Compound  Space group  Case  Functional  Remark  Result
gas-phase dissociative electron attachment e⁻ + AlH3(SMe2) → AlH2(SMe2)⁻ + H  -  -  CCSD(T)//ωB97X-D3(BJ)  not checked against measurements  thermodynamic energy threshold E_thr at 0 K 3.03 eV
amorphous In-Zn-O with In:Zn = 1:1  -  O atom (bonded to 2 In and 2 Zn at 1.97 to 2.18 Å), pristine, quenched model 1  LAK on r²SCAN geometries  such values missed their lab check; a learned potential made the glass  C_Q(¹⁷O) -1.31 MHz
bond cleavage in adsorbed CH3C yielding CH2C* + H* on the Mo/Si termination of tetragonal MoSi2(110)  -  -  rev-vdW-DF2  this method missed its lab check  energy barrier for the surface reaction from the adsorbed initial state 0.55 eV
bare Ru(0001)  -  N atom (in C6H18N3Si; bonded to 2 C and Si, and to Ru of the surface; one of 2 alike) of reacted SiH(NMe2)3 (split into C6H18N3Si (on Ru) and H (on Ru)), coverage 0.99 per nm²  PBEsol ΔSCF on r²SCAN+rVV10 geometries  its lab check passed, but had no case like this; other products may be lower  N 1s binding energy (referenced to the Fermi level, calibrated to one measured line) 399.18 eV
amorphous form of Ga2O3  -  O atom (neighbours Ga at 1.90 Å (which has 5 O), Ga at 1.91 Å (5 O), Ga at 1.92 Å (4 O), Ga at 2.35 Å (6 O); 2.89 Å from the defect) at an O vacancy (charge +1; the missing O was bonded to 3 Ga; nearest metals Ga at 1.7 Å, Ga at 1.9 Å, Ga at 2.0 Å, Ga at 3.1 Å and Ga at 3.4 Å)  LAK on r²SCAN geometries  not checked against measurements; a learned potential made the glass; this form is never the stable one in HSE06  Fermi contact coupling A_iso of ¹⁷O -44.1 MHz; principal ¹⁷O hyperfine coupling constant of smallest magnitude -34.2 MHz; oxygen-17 principal hyperfine parameter A of intermediate magnitude -34.3 MHz; principal ¹⁷O HFCC (largest in magnitude) -63.7 MHz
H-terminated Si(001)-(2×1)  -  band of the Ge-H stretch of GeH2 bonded to two Si (the lower in wavenumber of 2 such; one mode per cell) at the reacting site before the step H* + H* → H2(g) (with one atom from each of two neighbouring top atoms that aren't dimerised (SiH-H and GeH-H); each site atom also has an outer H), cell area 2.4 nm²  DFT-PBEsol  not checked against measurements; rough, from few k-points  per-cell infrared absorption intensity summed over x and y in the surface plane 190 km/mol
O vacancy with added F near the amorphous SiO2/amorphous InGaZnO4 interface  -  in the amorphous InGaZnO4, 0.8 Å away from interface 1  HISS  one site in one model; not checked against measurements  dissociation energy for release of a free F atom, defect charge q = +1 in both initial and final states 7.01 eV
oxidative attack of aqueous H2O2 on the Ge–Si bond of the Ge(OSiH3)2(SiH3)-SiH3 cluster used to model SiGe below its native oxide  -  3 additional explicit water molecules, 1 M etchant, stepwise oxidation  ωB97M-V/SMD//B3LYP-D4  this method missed its lab check; the change with temperature is unreliable; ωB97M-V's barriers for Ge and SiGe are far above those from measured etch rates  Gibbs free energy of activation ΔG‡ at 80 °C for the greatest climb from the reactants or any previously reached minimum 105.6 kJ mol⁻¹; log10 of the per-bond transition state theory rate in s⁻¹ at 80 °C in 1 M etchant -2.8
Ti2CN  I41/amd  Co_N center, ordered alloy  optB86b-vdW on r²SCAN geometries  not checked against measurements  Co impurity formation energy, referenced to bulk Co and N2 6.10 eV
4H-SiC  P63mc  Ga migration by the interstitial mechanism, path: the lowest for long-range travel within one plane, charge +1  DFT (r2SCAN)  not checked against measurements  barrier height for migration 1.78 eV
fragmentation of cyclo[CH(SiCl)CHCHCHCH] into Cp and SiCl (all species adsorbed) on the (210) plane of TiSi (Si termination, axes ordered b < c < a)  -  -  RPBE//rev-vdW-DF2  not checked against measurements  ΔE_rxn (species adsorbed separately) -0.16 eV
amorphous 1:2:1 indium-gallium-zinc oxide  -  O atom (bonded to 1 In, 1 Ga and 1 Zn; 2.55 Å from the defect) at an O vacancy holding one H (charge -1; as H on metal; the missing O was bonded to 3 Ga; nearest metals In at 1.6 Å, Zn at 1.7 Å, In at 2.6 Å, Ga at 2.7 Å and Zn at 3.9 Å)  DFT (r2SCAN)  not checked against measurements; a learned potential made the glass; metals trap two of the electrons, and in HSE06 such forms are almost never as stable as charge +1; without the cell's charged background, about 0.2 eV higher per unit of positive charge; with the core hole its sign may differ  O 1s binding energy shift in the initial-state approximation, relative to the O mean in the pristine film -0.12 eV; initial-state ΔBE(O 1s) vs. the same atom without the defect 0.03 eV
amorphous TiO2 network  -  one H2 molecule, single-cell bottleneck in a ring containing 5 titanium and 5 oxygen atoms, center-to-nearest-atom distance 1.11 Å in the pristine glass, closest approach 1.98 Å between H and O  r²SCAN+rVV10  not checked against measurements; a learned potential made the glass; for the intact gas, which may also react with the glass  bottleneck energy of the easiest permeation path through the glass, relative to the permeant in vacuum 1.44 eV; diffusion energy barrier ΔE_diff (top of the easiest pathway through the glass, with the lowest-energy site as zero) 1.27 eV; zero-point energy correction to the permeation barrier 0.17 eV
C  Fd-3m  I on C's site, charge +1, no free-carrier scattering, 1e20 defects/cm³  HSE06 (partly with r²SCAN force constants) + T-matrix and Boltzmann transport  the same calculation in r2SCAN missed its lab check on dopants that give free carriers; from a small supercell, whose images affect the defect strongly; the force constants are rough  avg. phonon-defect scattering rate (ΔM only, f = 4 THz) 7.0 ns⁻¹; avg. phonon-defect scattering rate (ΔM only, f = 6 THz) 140 ns⁻¹; avg. phonon-defect scattering rate (ΔM only, f = 8 THz) 900 ns⁻¹; avg. phonon-defect scattering rate (ΔM only, f = 12 THz) 100 ns⁻¹; avg. phonon-defect scattering rate (ΔM only, f = 16 THz) 60 ns⁻¹; avg. phonon-defect scattering rate (ΔM only, f = 24 THz) 75 ns⁻¹
interstitial hydrogen in amorphous indium gallium oxide (In:Ga = 3:1)  -  q = -1, H–Ga = 1.69 Å, H–In = 2.01 Å, nearest O at 2.37 Å from H  DFT (r2SCAN)  a learned potential made the glass; this method's wavenumbers just missed their lab check  highest hydrogen mode frequency, harmonic 1528 1/cm; H Bader charge -0.47 e
zinc-blende SiGe  -  Co_Si center, atomically ordered alloy, net magnetization 2 μB/cell (q = -1), 3 μB/cell (q = -2)  DD-r²SCAN  -  generalised configuration coordinate offset ΔQ between the -1 and -2 charge states 1.88 amu^½ Å; largest shift in atomic position between the relaxed -1 and -2 charge states 0.08 Å